Simulation summary

We ran r²SCAN on the defect complex in monoclinic HfO2 formed by adding 1 Al and removing 1 Hf and 2 O (q = +1, structure 613417) and found that its energy relative to the initial configuration is -0.18 eV.
We ran PBEsol on SiO2: α-quartz with 1 O and 1 P added, and 1 Si removed, in charge state +1, structure 6255d0 and found that its energy relative to the initial configuration is -0.02 eV.
We ran PBEsol on Si: silicon with 1 B added and 3 Si removed, structure 35802d and found that its energy relative to the initial configuration is -2.22 eV.
We ran PBEsol on ZrO2: monoclinic ZrO2 with 1 C and 2 Si added, and 2 Zr removed, structure 7b9678 and found that its energy relative to the initial configuration is 0.40 eV.